Simulation summary

crystal	symmetry	system	theory	remark	result
Ti4AuAg	P4/mmm	-	TM	-	density of states within about 0.4 eV of the Fermi level 0.739 states/eV per atom
Ir2Sc12Se3Te	P-6	-	DFT-PBEsol	-	volume 20 Å³ per atom
β-tungsten monoboride	-	carbon substituting for boron (C_B), 1/14 substitution	SOGGA	-	density of states within about 0.4 eV of the Fermi level 0.390 states/eV per atom
La5O12PbSi	C2	-	DFT-PBEsol	-	calculated band gap 0.0 eV
PdTa	P4/nmm	(100) face, thickness t = 6.6 Å	DFT-r2SCAN	-	mean distance to the nearest neighbour 2.654 Å; distance between the film's outermost nuclei 4.993 Å; shortest distance between two atoms 2.642 Å
Pb7S5Se2	I4/mmm	neutral Pb-on-Se antisite, 28-atom cell, from the pure elements	r2SCAN+rVV10	-	formation energy 2.4 eV
BNZr2	Cmcm	(100) face, thickness t = 8.3 Å	DFT-r2SCAN	-	surface energy 2.7 J/m²
tetragonal thallium monosulfide	I4/mcm	(101) face, thickness t = 7.7 Å	DFT-PBEsol	-	electron affinity 3.9 eV
ScPtPdIn	F-43m	(110) surface, 6.9 Å film	BLYP	-	work function 3.5 eV
Ga2Ge4La3	-	(001) surface slab, ≈8-Å-thick layer with the outermost Ga substituted by In, indices in the ordered crystal's lattice basis	DFT-PBEsol	-	work function 4.2 eV
Fe2La3Sn7	P2/m	yttrium substituting for lanthanum (Y_La) (next to 4 Fe and 10 Sn), 1/6 substitution	WC	doubtful	net spin moment of the cell 5.29 μB; largest spin moment on one atom 1.425 μB
plumbic oxide (PbO2)	Pnma	platinum substituting for lead (Pt_Pb), 1/8 substitution	DFT-r2SCAN	doubtful: the average over energy may be far from the value at the Fermi level itself, and can even change the other way	density of states within about 0.4 eV of the Fermi level 0.208 states/eV per atom
NH4At	P-43m	As substituting for N, 1 in 8	DFT-PBEsol	-	substitution energy 3.2 eV
AtBr2Cl	Cmc21	-	optB88-vdW	-	hole mass (harmonic mean over directions) 1.407 m_e
CaGa2LaPd4	P-6m2	(11-20) face, thickness t = 4.4 Å	TM	-	density of states within about 0.2 eV of the Fermi level 0.592 states/eV per atom
BaGeNi	Pnma	(100) face, thickness t = 11.7 Å	r2SCAN+SOC	-	density of states within about 0.2 eV of the Fermi level 0.746 states/eV per atom